| compound | space group | measured | method | remark | ΔHf [eV per atom] |
|---|---|---|---|---|---|
| Nb3Mo3Al2 | Pmm2 | - | MACE-MPA-0 (machine-learned potential) | - | -0.22 |
| Ag4 Ni1 Rh1 | Pmmm | - | N12 | - | 0.22 |
| C4 Mo1 V4 | I4/m | - | SG4 | - | -0.53 |
| Al3 In2 P5 | Imm2 | - | GGA-PBEsol | - | -0.43 |
| S3 Se3 Ti2 Zr1 | P3m1 | - | vdW-DF | doubtful: it includes the strain energy of another functional's geometry | -1.39 |
| Ga1 Pd2 Sc1 | P63/mmc | - | r2SCAN+D3(BJ)-ATM | - | -0.88 |
| Li2 Mg1 Se4 Zr1 | P2/m | - | r²SCAN | - | -1.51 |
| Na2HOBr | P21/m | - | SevenNet-l3i5 (machine-learned potential) | - | -1.46 |
| Ti6Se5O | P-62m | - | BEEF-vdW | - | -1.15 |
| Bi1 O4 Sc1 | P2/c | - | SevenNet-l3i5+D3(BJ) (machine-learned potential) | - | -2.03 |
| davemaoite (CaSiO3) | Pm-3m | CaSiO3 (wollastonite, P-1): formation enthalpy -1630 kJ/mol (298 K, derived from reaction equilibria, phase equilibrium experiments) | MS-PBEl | - | -2.76 |
| Mo6 Pt1 Rh1 | Pm-3 | - | HSE06 | - | -0.01 |
| Ge1 Si5 W3 | C2 | - | HSE06 | - | -0.21 |
| Ge2 Hf1 O8 Ti1 | Cm | - | GGA-PBEsol | - | -2.47 |
| Ga4 Ge1 Se4 Sn3 | Cm | - | rVV10 | - | -0.25 |
| Cd1 P4 Si2 Zn1 | I-4 | - | r2SCAN+D3(BJ) | - | -0.33 |